When BiBe2Ni4Co [P4/nmm] is calculated with r2SCAN meta-GGA, the net magnetic moment μ is 0.0 μ_B/atom.
When LaOs2B2 [P6222] is calculated with r2SCAN+rVV10, the net magnetic moment μ is 0.0 μ_B/atom.
We ran r2SCAN meta-GGA on Sn4PbBa3O12 [P4mm] and found that its net magnetic moment μ is 0.0 μ_B/atom.
We ran DFT (PBEsol) on BiBa2 [I4/mmm] and found that its net magnetic moment μ is 0.0 μ_B/atom.
We ran HSE06 hybrid DFT on GaFeCa2O5 [Pnma] and found that its net magnetic moment μ is 0.0 μ_B/atom.
When In15Se14 [R-3] is calculated with r2SCAN+rVV10, the net magnetic moment μ is 0.0 μ_B/atom.
We ran r2SCAN meta-GGA on ErPt5Ga2 [I4/mmm] (remark: 4f moments left out) and found that its net magnetic moment μ is 0.0 μ_B/atom.
When SnCo4Sb12 [Im-3] is calculated with r2SCAN meta-GGA, the net magnetic moment μ is 0.0 μ_B/atom.
We ran r2SCAN meta-GGA on zinc blende magnesium selenide and found that its net magnetic moment μ is 0.0 μ_B/atom.
When bismuth oxyfluoride [Pbcm] is calculated with r2SCAN+D4, the net magnetic moment μ is 0.0 μ_B/atom.
When Sc6Li2Sb3Te6 [C2/m] is calculated with r2SCAN meta-GGA, the net magnetic moment μ is 0.0 μ_B/atom.
We ran HSE06 hybrid DFT on InPS4 [I-4] and found that its net magnetic moment μ is 0.0 μ_B/atom.
When ScSbO3 [Pnma] is calculated with r2SCAN meta-GGA, the net magnetic moment μ is 0.0 μ_B/atom.
We ran HSE06 hybrid DFT on silicon carbide [Iba2] and found that its net magnetic moment μ is 0.0 μ_B/atom.
We ran r2SCAN meta-GGA on yttrium orthoaluminate [P63cm] and found that its net magnetic moment μ is 0.0 μ_B/atom.
We ran r2SCAN meta-GGA on Sn4Zr5N3 [P-3m1] and found that its net magnetic moment μ is 0.0 μ_B/atom.
When ordered Mg1.25Cd0.75HfO4 [Pm] is calculated with r2SCAN+rVV10, the net magnetic moment μ is 0.0 μ_B/atom.
We ran HSE06 hybrid DFT on zinc silicate [I-42d] and found that its net magnetic moment μ is 0.0 μ_B/atom.
We ran r2SCAN meta-GGA on Hf3TaO6 [Cmm2] and found that its net magnetic moment μ is 0.0 μ_B/atom.
When BaMgSb [P4/nmm] is calculated with r2SCAN meta-GGA, the net magnetic moment μ is 0.3 μ_B/atom.
When Ca2La2AlSi3 [Imm2] is calculated with DFT (PBEsol), the net magnetic moment μ is 0.0 μ_B/atom.
We ran r2SCAN meta-GGA on AlGa2Hf [I-4m2] and found that its net magnetic moment μ is 0.0 μ_B/atom.
When Al2SrTe2SeS [R3m] is calculated with r2SCAN meta-GGA, the net magnetic moment μ is 0.0 μ_B/atom.
We ran r2SCAN+U on Fe16Li12SiO32 [P-43m] and found that its net magnetic moment μ is 0.7 μ_B/atom.